Computed values

compound  symmetry  theory  remark  highest Γ-point phonon frequency [1/cm]
cubic ytterbium monoselenide  Pm$\bar{3}$m, #221  HSE06 hybrid DFT  without LO-TO splitting  68
tetragonal Ca$_3$SbBrCl$_2$  P4/mmm, #123  DFT (PBEsol)  without LO-TO splitting  266
tetragonal Pb$_2$HfSrO$_6$  P4mm, #99  SevenNet-l3i5 (machine-learned potential)  without LO-TO splitting  674
monoclinic PdCo$_3$Ge$_4$  C2/m, #12  DFT (PBEsol)  without LO-TO splitting  325
cubic TiPbBa$_2$O$_6$  Fm$\bar{3}$m, #225  DFT (PBEsol)  without LO-TO splitting  733
trigonal Cu$_7$Pt$_2$  P$\bar{3}$1m, #162  SevenNet-l3i5 (machine-learned potential)  without LO-TO splitting  257
AuAg2In2  I4mm  PET-OMat-S (machine-learned potential)  without LO-TO splitting  149
trigonal Al$_2$Fe$_2$Si  P$\bar{3}$m1, #164  MACE-MPA-0 (machine-learned potential)  without LO-TO splitting  330
AgAl6Sn  P4/mmm  PET-MAD-S 1.6 (machine-learned potential)  without LO-TO splitting  294
tetragonal Al$_2$Rh$_3$Mn  P4/mmm, #123  DFT (PBEsol)  not the ground state; without LO-TO splitting  381
triclinic AlTeF  P$\bar{1}$, #2  PET-MAD-S 1.6+D3(BJ) (machine-learned potential)  without LO-TO splitting  584
Li5HF4  R-3m  SG4  without LO-TO splitting  1083
cubic ZnPtTaLi  F$\bar{4}$3m, #216  N12  without LO-TO splitting  420
orthorhombic Cu$_7$Ti$_2$  Fmmm, #69  PET-OMat-S (machine-learned potential)  without LO-TO splitting  372
rhombohedral Pb$_2$Ge$_3$Se$_5$  R$\bar{3}$m, #166  PET-MAD-S 1.6 (machine-learned potential)  without LO-TO splitting  203
orthorhombic Sb$_2$GaP$_3$  Immm, #71  PET-OMat-S (machine-learned potential)  without LO-TO splitting  247